Calculated properties

formula & space group & functional & result \\
\hline
Pd$_3$CaAs & Imma, #74 & r2SCAN & unscreened plasma frequency 3.61 eV; rms band velocity at the Fermi level 5.48 ×10⁵ m/s; product of electrical resistivity ρ and carrier mean free path λ 22.3 ×10⁻¹⁶ Ω m²; smallest principal plasma frequency 3.48 eV; largest principal value of ω$_p$ 3.74 eV; ρλ product along the best axis 18.8 ×10⁻¹⁶ Ω m² \\
Sn$_2$MgLa$_2$ & P4/mbm, #127 & r2SCAN & formation enthalpy -0.80 eV atom⁻¹ \\